Simulation summary

- Mg3Sn5O8 (space group Pm), neutral Sn-on-Mg antisite defect (site 2 of 3), supercell of 32 atoms: PBEsol+D3(BJ) calculated HOMO-LUMO energy gap ΔEHL 0.000 eV
- rock salt stannous selenide, Ge substitutional on Se, substitution level 1/16: r²SCAN calculated HOMO-LUMO energy gap ΔEHL 0.000 eV
- ZnGeO3 (space group Pnma), Se substituting for Zn, 1 in 8: evGW@r2SCAN calculated HOMO-LUMO energy gap ΔEHL 2.589 eV
- ScPb2BiO6 (space group P2_1/c), Sn substitutional on Bi, substitution level 1/4: HLE17 calculated HOMO-LUMO energy gap ΔEHL 0.000 eV
- Ga4N2PAs (space group Amm2), Si substitutional on As, substitution level 1/6: HSE06 calculated HOMO-LUMO energy gap ΔEHL 0.000 eV
- Cs3RbBr4 (space group I4/mmm), neutral Br interstitial, 32-atom cell: DD-RSH-CAM calculated HOMO-LUMO energy gap ΔEHL 4.102 eV, net spin magnetisation per cell 1 μB, maximum atom-resolved spin moment 0.435 μB
- ordered Sc0.4Al0.6N (space group Imm2), neutral vacancy on the Al sublattice (site 1 of 2), supercell of 50 atoms: DD-PBE0 calculated HOMO-LUMO energy gap ΔEHL 1.704 eV, net spin magnetisation per cell 3 μB, maximum atom-resolved spin moment 0.588 μB
- In4Ga4As3Sb5 (space group Cm), Se substitutional on Sb (site 1 of 4), Se doping level: 10%: optB86b-vdW calculated HOMO-LUMO energy gap ΔEHL 0.000 eV
- RbLi2F3 (space group I4/mmm), neutral vacancy on the Li sublattice, supercell of 30 atoms: B3PW91 calculated HOMO-LUMO energy gap ΔEHL 0.000 eV, net spin magnetisation per cell 1 μB, maximum atom-resolved spin moment 0.140 μB
- HfPt2S3Se3 (space group P3m1), Bi substitutional on Se (site 2 of 3), substitution level 1/12: r2SCAN+rVV10 (remark: doubtful: the moment doesn't fit the electron count, so bands are partly filled on this k-mesh) calculated HOMO-LUMO energy gap ΔEHL 0.000 eV
- Nb2Mo3S7Se3, neutral Nb-on-Se antisite defect (site 2 of 3) in a sheet, supercell of 30 atoms: GFN1-xTB (tight binding) calculated HOMO-LUMO energy gap ΔEHL 0.000 eV
- Ga3Al3N5P (space group Cm), O substituting for N (site 1 of 5), 1 in 15: LDA calculated HOMO-LUMO energy gap ΔEHL 0.000 eV
- Zr2TiSnS8 (space group P2/m), Te substitutional on S (site 2 of 4), substitution level 1/16: rev-vdW-DF2 calculated HOMO-LUMO energy gap ΔEHL 0.000 eV
- In2Al9GeAs2Sb10 (space group Pm), close pair: PBEsol calculated HOMO-LUMO energy gap ΔEHL 0.000 eV
- Bi2CN17 (space group P1), dopants on mutually distant sites: HSE06+D3(BJ) calculated HOMO-LUMO energy gap ΔEHL 1.377 eV, net spin magnetisation per cell 2 μB, maximum atom-resolved spin moment 0.248 μB
- ordered MgS0.2Se0.8 (space group Immm), Sb substitutional on S, substitution level 1/7: DD-RSH-CAM calculated HOMO-LUMO energy gap ΔEHL 1.355 eV, net spin magnetisation per cell 1 μB, maximum atom-resolved spin moment 0.366 μB
- MgZn3Si2O8 (space group C2), neutral vacancy on the Si sublattice, supercell of 28 atoms: r2SCANh calculated HOMO-LUMO energy gap ΔEHL 2.268 eV, net spin magnetisation per cell 4 μB, maximum atom-resolved spin moment 0.751 μB
- In4GaAlSb6 (space group P3m1), Sn substitutional on In (site 2 of 4), Sn doping level: 25%: HSE06 calculated HOMO-LUMO energy gap ΔEHL 0.000 eV
- Ca5MnP4 (space group Cm), neutral Mn-on-Ca antisite (site 3 of 5), 30-atom cell: LDA (remark: not the ground state; doubtful: the moment doesn't fit the electron count, so bands are partly filled on this k-mesh) calculated HOMO-LUMO energy gap ΔEHL 0.000 eV
- In4P2AsSb (space group Pmm2), Bi substitutional on P (site 3 of 3), substitution level 1/8: vdW-DF2 calculated HOMO-LUMO energy gap ΔEHL 0.000 eV
- ordered Cd0.2Hg0.8Te (space group I-4), Br substitutional on Te (next to 4 Hg), Br doping level: 20%: r²SCAN calculated HOMO-LUMO energy gap ΔEHL 0.000 eV
- MnTe2S6 (space group C2/m), neutral Te interstitial, supercell of 27 atoms: rVV10 (remark: doubtful: the moment doesn't fit the electron count, so bands are partly filled on this k-mesh) calculated HOMO-LUMO energy gap ΔEHL 0.000 eV
- plattnerite (plumbic oxide), Sr substitutional on Pb, substitution level 1/8: PBEsol (remark: doubtful: the moment doesn't fit the electron count, so bands are partly filled on this k-mesh) calculated HOMO-LUMO energy gap ΔEHL 0.000 eV
- In5AlP5As (space group Pm), neutral In vacancy (site 1 of 5), 24-atom cell: rev-vdW-DF2 calculated HOMO-LUMO energy gap ΔEHL 0.000 eV